Computed values

| Formula | Symmetry | Case | Functional | Remark | Result |
|---|---|---|---|---|---|
| the aqueous cleavage of the Si-H bond of Si(SiH3)F2-H (a cluster model of silicon) by OH⁻ with N(CH3)4⁺ | - | 3 further explicit waters, etchant at 1 mol/L, its parts already together, associative path | PBE0-D3(BJ)/SMD//B3LYP-D4 | this method missed its lab check; no saddle was found, so a constrained structure stands in for it | ΔG_TS1 referenced to the separate reactants (Si–O bond making and H transfer, T = 25 °C) 30.3 kJ mol⁻¹ |
| α-cristobalite SiO2(101) with 4.9 single silanols per nm² | - | band of the symmetric C-H stretch of CH3 bonded to N (6 modes per cell) at the reacting site after the step Zn-O-H* + Hf(NMe2)4 → Zn-O-Hf(NMe2)3* + HNMe2 (earlier: ZnMe2 binds at O-H and loses Me as CH4, then H2O replaces the grafted group's Me with OH, releasing CH4), 1.6 nm² cell | rev-vdW-DF2 | the product may have lower forms | avg. bond length (stretching bonds) 1.109 Å |
| ordered Mg0.5Zn0.5Se | P-4m2, #115 | platinum at the zinc position (PtZn), an ordered alloy, with the pure elements as reservoirs | HSE06 | a hybrid suits this metal reservoir poorly; not checked against measurements | formation energy ΔE_f with the Fermi level at the center of the bandgap 2.80 eV; preferred defect charge q with the electron chemical potential at mid-gap 0.00 e; formation energy at the VBM for charge state +1 2.12 eV; formation energy at the VBM for charge state 0 2.80 eV; formation energy at the VBM for charge state -1 4.59 eV; formation energy at the VBM for charge state -2 7.14 eV |
| a-ZrF4 | - | reaction Zr* + 4 F* + 4 Hhfac(g) → Zr vacancy + Zr(hfac)4(g) + 4 HF(g) at a top Zr atom (originally bonded to 6 F), 1.39 nm² cell | rev-vdW-DF2//r2SCAN+rVV10 | r2SCAN+rVV10 missed its lab check on which materials etch; one site of one small amorphous model | overall reaction energy per atom removed 2.19 eV |
| polar orthorhombic (Pca21) HfO2 with La on 6.25% of the cation sites and compensating vacancies on 1.56% of the O sites | - | clamped to the polar phase's (001) plane at 0% biaxial strain, in its own lowest orientation, one quasi-random Hf30La2O63 cell | r2SCAN+rVV10 | - | CN_eff(La) 6.5; mean bond length at La sites 2.388 Å; CN_eff(Hf) 6.6; mean bond length at Hf sites 2.130 Å; CN_eff(O) 3.3; mean bond length at O sites 2.134 Å |
| amorphous In-Ga-Zn oxide (In:Ga:Zn = 3:2:1) | - | O atom (bonded to 2 In and 1 Zn; 3.57 Å from the defect) at an O vacancy holding one H (charge -1; as H on metal; the missing O was bonded to 1 In, 2 Ga and 1 Zn; nearest metals Ga at 1.8 Å, Ga at 2.2 Å, In at 2.5 Å, Ga at 3.0 Å and Zn at 3.2 Å) | r2SCAN | such values missed their lab check; a learned potential made the glass; it may ionize in a larger cell; metals trap two of the electrons, and in HSE06 such forms are almost never as stable as charge +1; includes a lasting rearrangement of the glass | ¹⁷O NMR quadrupolar coupling parameter C_Q 4.81 MHz; EFG tensor asymmetry 0.34 |
| C2 at Al-terminated ZrAl3(110) (D0₂₃ phase) | - | - | rev-vdW-DF2 | this method missed its lab check | formation energy (reference species: CH4(g), H2(g)) 3.69 eV |
| gaseous In(OiPr)2 | - | name: diisopropoxoindium | G0W0@ωB97X-D3(BJ)//ωB97X-D3(BJ) | not checked against measurements | IE of occupied level 19, numbered from the top with degenerate levels merged 22.4 eV; IE of occupied level 20, numbered from the top with degenerate levels merged 23.6 eV; IE of occupied level 21, numbered from the top with degenerate levels merged 24.1 eV; IE of occupied level 22, numbered from the top with degenerate levels merged 24.4 eV; IE of occupied level 23, numbered from the top with degenerate levels merged 24.6 eV; IE of occupied level 24, numbered from the top with degenerate levels merged 29.6 eV |
| ordered Hf0.5Zr0.5O2 | Pc, #7 | sulfur at the oxygen position (SO), on the O site with 2 Hf + 1 Zr neighbours at a mean 2.11 Å, net spin 1 μB at charge +1 and 0 μB at charge 0 | DD-r2SCAN | one charge is never the lowest (negative U); such values missed their lab check | vertical photoluminescence energy for electron capture at charge +1 3.43 eV; E_abs for electron photoemission to the conduction band from q = 0 (vertical) 5.39 eV |
| solute Mn at the coherent Ir(111)/Ru(0001) heterointerface | - | one solute atom per 0.77 nm², matched at 1:1 surface cells, rotated by 0°, Ru strained by 0.5% and 0.5% | r2SCAN | this method missed its lab check; an idealized interface, with no sites tried inside the Ru; the conductor would break within itself first | Rice-Wang change in work of separation per solute atom, solute on the Ir fracture surface (negative if embrittling) -0.34 eV; segregation-induced change in ideal work of fracture per unit area, solute ending up on the Ir fracture surface -0.07 J/m2 |
| As_Al near the Al2O3/cation-terminated In0.5Ga0.5As(001) interface | - | 3.2 Å into the amorphous Al2O3 from interface 1, the upper cation-terminated (001) face of In0.5Ga0.5As against Al2O3, at a site bonded to 4 O | HISS | one site in one model; not converged with the cell's size; the same calculation in HSE06 missed its lab check | defect effective U parameter centered on charge state +1 -2.39 eV |
| SiI3OC(CH3)(CHC(CH3)(O))(a) → SiI2OC(CH3)(CHC(CH3)(O))(a) + I(a) over NiSi(010) (Ni/Si-terminated, axes b < a < c) | - | - | rev-vdW-DF2 | this method missed its lab check; a lower, chelated state may have been missed; the barrier may be too low, as DFT didn't follow the whole path; it probably has a faster way to split | forward activation barrier from the adsorbed reactant 0.27 eV |
| C2H5(ads) on Rh(111) at a preadsorbed hfac coverage of 1.3 nm⁻² | - | 1.57 nm² cell, hfac: hexafluoroacetylacetonate | rev-vdW-DF2 | this method missed its lab check on clean surfaces; the clean surface's cell may differ in width | adsorption energy relative to that on the clean surface (positive = destabilized) -0.18 eV |
| subsurface interstitial Si under the stepped Mo(321) surface | - | 1.8 Si atoms/nm², most stable site 2.15 to 4.3 Å deep | rev-vdW-DF2 | metastable, as a structure with a displaced host atom lies over 1 eV lower | lowest of three vibrational eigenfrequencies with only the Si atom free to move 370 cm⁻¹; median of the three silicon vibration frequencies in the rigid-lattice approximation 410 cm⁻¹; highest of three vibrational eigenfrequencies with only the Si atom free to move 587 cm⁻¹ |
| H2O* → OH* + H* on Al/Cu-terminated η2-CuAl(001) (axes b < c < a) | - | - | optB88-vdW//rev-vdW-DF2 | not checked against measurements | reaction energy E_rxn, non-interacting separate adsorbates -1.07 eV |
| amorphous In-Ga-Zn oxide (In:Ga:Zn = 2:3:1) | - | O atom (bonded to 2 Ga and 1 Zn; to 3 Ga without the defect; 3.20 Å from the defect) at an O vacancy with one H 3.9 Å away (charge -1; as H on metal; the missing O was bonded to 1 In, 2 Ga and 1 Zn; the metals nearest to the vacant site are Zn at 1.5 Å, Ga at 1.8 Å, Ga at 2.1 Å, Zn at 2.6 Å and In at 3.6 Å) | r2SCAN | not checked against measurements; a learned potential made the glass; metals trap two of the electrons, and in HSE06 such forms are almost never as stable as charge +1; without the cell's charged background, about 0.2 eV higher per unit of positive charge; with the core hole its sign may differ | initial-state ΔBE(O 1s) vs. the O mean in the defect-free film -0.62 eV; initial-state ΔBE(O 1s) vs. the same atom without the defect -0.58 eV |